[r²SCAN] HfZrC (No. 156): lowest optical phonon at the zone centre (negative if imaginary) = 152.8 cm⁻¹, resistivity from phonons at 300 K (in the basal plane) = 20.52 μΩ cm, resistivity from phonons at 300 K (along c) = 47.01 μΩ cm, electron-phonon coupling constant λ = 0.299, electrons' mean free path at 300 K = 6.760 nm
[PBEsol] HfZrIn (No. 129) (remark: without LO-TO splitting): highest zone-center phonon frequency = 185 cm-1